Computed values

1. gas-phase dissociative ionization e⁻ + Al(MeCp)Me2 → Al(MeCp)Me⁺ + CH3 + 2 e⁻: ωB97M-V//ωB97X-D3(BJ) (remark: not checked against measurements) thermochemical threshold energy at 0 K 8.21 eV
2. gas-phase dissociative ionization e⁻ + SiMe2(OH)2 → SiMe(OH)2⁺ + CH3 + 2 e⁻: r2SCAN-D4//ωB97X-D3(BJ) (remark: not checked against measurements) thermochemical threshold energy at 0 K 10.16 eV